Calculated properties

crystal; system; method; remark; isotropic hyperfine parameter A_iso of ¹⁴N [MHz]; ¹⁴N anisotropic hyperfine constant b (A∥ = a + 2b) [MHz]; ¹⁴N quadrupole coupling constant e²qQ/h [MHz]; Voronoi spin population of the atom [electrons]
w-aluminum nitride; O_N-O_N associate, charge +1, spin 1/2, about Cs symmetry, nucleus: N with 4 Al at 1.88 Å, 3.59 Å from the atom with the most spin; PBEsol on HSE06 geometries; this charge is never the stable one; 35.8; 2.70; 0.17; 0.070